(001) rock-salt rubidium fluoride surface (space group Fm-3m, No. 225), 17.2 Å slab by r2SCAN → γ_surf 0.19 J/m2
(11-20) HfSiC2 surface (space group R3m, No. 160), 9.8 Å slab by PBE (remark: doubtful: it includes the strain energy of another functional's geometry) → γ_surf 1.27 J/m2
(11-20) 2H-gallium phosphide surface, 3.8 Å slab by RPBE+D3 (remark: doubtful: it includes the strain energy of another functional's geometry) → γ_surf 0.78 J/m2; vs experiment: GaP (zinc-blende, F-43m): surface energy = 1.9 J/m² ((110) face)
(001) rock-salt lead(II) sulfide surface, 14.7 Å slab by PBEsol → γ_surf 0.26 J/m2
(010) Nb2VSn surface (space group Ama2, No. 40), 11.0 Å slab by r2SCAN → γ_surf 2.13 J/m2
(11-20) InGaS3 surface (space group R3c, No. 161), 9.5 Å slab by MACE-MPA-0+D3(BJ) (machine-learned potential) → γ_surf 0.55 J/m2
(110) B2 AlRu surface, 8.5 Å slab by PBEsol (remark: doubtful: it includes the strain energy of another functional's geometry) → γ_surf 2.53 J/m2
(100) ordered PtGe0.5Si0.5 surface (space group Pmma, No. 51), 4.9 Å slab by vdW-DF (remark: doubtful: it includes the strain energy of another functional's geometry) → γ_surf 0.52 J/m2
(100) Ti2BC surface (space group P21/m, No. 11), 13.1 Å slab by LDA (remark: doubtful: it includes the strain energy of another functional's geometry) → γ_surf 2.01 J/m2
(11-20) Cd2PCl surface (space group R3m, No. 160), 4.3 Å slab by revPBE+D3 → γ_surf 0.36 J/m2
(11-20) PbSb2O6-type strontium metaantimonate surface (space group P-31m, No. 162), 8.1 Å slab by PBE → γ_surf 1.11 J/m2
(010) NbWGe2Si2 surface (space group Cm, No. 8), 4.9 Å slab by rev-vdW-DF2 (remark: doubtful: it includes the strain energy of another functional's geometry) → γ_surf 2.22 J/m2
(010) CoPd2Ni3 surface (space group Amm2, No. 38), 3.7 Å slab by EAM (force field) → γ_surf 1.77 J/m2
argutite (germania), (100) facet, 8.9 Å slab by WC (remark: doubtful: it includes the strain energy of another functional's geometry) → γ_surf 1.01 J/m2
(10-10) wurtzite magnesium telluride surface, 8.0 Å slab by PET-OMAD-S+D3(BJ) (machine-learned potential) → γ_surf 0.49 J/m2
Ga3SbS4 (space group I4/mmm), (100) surface, 5.5 Å film by LDA (remark: doubtful: it includes the strain energy of another functional's geometry) → γ_surf 0.32 J/m2